Simulation summary

F-43m GaSb containing 2.7×10²⁰ cm⁻³ of Zn_Ga defects (1.56% of Ga sites), periodic dopant array, charge state q = 0, cell fixed to the undoped r2SCAN+rVV10 lattice, no SOC / LAK on r2SCAN geometries (remark: not checked against measurements) / number of free holes per dopant: 1
F-43m CdTe containing 2.3×10²⁰ cm⁻³ of Li_Cd defects (1.56% of Cd sites), periodic dopant array, charge state q = 0, cell fixed to the undoped r2SCAN+rVV10 lattice, no SOC / r²SCAN (remark: not checked against measurements) / number of free holes per dopant: 1